At the r2SCAN level, Ba3Cu4As4 (Immm) shows an average volume per atom of 22.0 Å³ per atom.